Simulation summary

[rev-vdW-DF2] bilayer of GaSe-type Ga2SSe (S-Ga-Ga-Se from the bottom) in AbbA AbbA stacking, site letters run upward through the stack, cations lowercase and anions uppercase (remark: not checked against measurements; sensitive to the choice of valence shells): energy referenced to the AbbA BccB configuration = 65.92 meV per unit cell, interlayer gap Δz between the interfacial atomic planes = 3.805 Å
[r²SCAN+rVV10] bilayer of GaSe-type GaInTe2 (Te-Ga-In-Te from the bottom) on GaSe-type GaInTe2 (Te-In-Ga-Te from the bottom) midway between AbbA BccB and AbbA CaaC stacking, site letters run upward through the stack, cations lowercase and anions uppercase (remark: not checked against measurements): energy referenced to the AbbA BccB configuration = 21.11 meV per unit cell, interlayer gap Δz between the interfacial atomic planes = 3.635 Å
[rev-vdW-DF2] bilayer of GaSe-type GaInS2 (S-In-Ga-S from the bottom) on GaSe-type GaInS2 (S-Ga-In-S from the bottom) midway between AbbA BccB and AbbA CaaC stacking, site letters run upward through the stack, cations lowercase and anions uppercase (remark: not checked against measurements): energy referenced to the AbbA BccB configuration = 15.02 meV per unit cell, interlayer gap Δz between the interfacial atomic planes = 3.110 Å
[r²SCAN+rVV10] a bilayer of GaSe-type In2SeTe (Se-In-In-Te from the bottom) on GaSe-type In2SeTe (Te-In-In-Se from the bottom) in AbbA AbbA stacking, sites lettered from the bottom, anions in capitals (remark: not checked against measurements): energy referenced to the AbbA BccB configuration = 105.02 meV per unit cell, interlayer gap Δz between the interfacial atomic planes = 3.924 Å
[LDA] a parallel bilayer of GaSe-type AlTe midway between AbbA BccB and AbbA CaaC stacking, sites lettered from the bottom, anions in capitals (remark: not checked against measurements): energy referenced to the AbbA BccB configuration = 18.89 meV per unit cell, interlayer gap Δz between the interfacial atomic planes = 3.508 Å
[r²SCAN+rVV10] bilayer of GaSe-type Ga2SSe (Se-Ga-Ga-S from the bottom) on GaSe in AbbA AbbA stacking, stacking sequence read from the bottom up, capital letters denote anions, lattice-matched by strain (remark: not checked against measurements): energy referenced to the AbbA BccB configuration = 63.28 meV per unit cell, interlayer gap Δz between the interfacial atomic planes = 3.951 Å, electrostatic potential jump from the vacuum below to the vacuum above = -220.7 mV
[r²SCAN+rVV10] bilayer of GaSe-type Ga2SeTe (Se-Ga-Ga-Te from the bottom) on GaSe-type Ga2SeTe (Te-Ga-Ga-Se from the bottom) midway between AbbA BccB and AbbA CaaC stacking, site letters run upward through the stack, cations lowercase and anions uppercase (remark: not checked against measurements): energy referenced to the AbbA BccB configuration = 17.80 meV per unit cell, interlayer gap Δz between the interfacial atomic planes = 3.369 Å
[r²SCAN+rVV10] a bilayer of GaSe-type GaInSe2 (Se-Ga-In-Se from the bottom) with its upper layer shifted 1/6 of the cell's long diagonal from AbbA AbbA stacking, sites lettered from the bottom, anions in capitals, AbbA BccB is at 1/3 (remark: not checked against measurements): energy referenced to the AbbA BccB configuration = 48.47 meV per unit cell, interlayer gap Δz between the interfacial atomic planes = 3.607 Å, electrostatic potential jump from the vacuum below to the vacuum above = -471.2 mV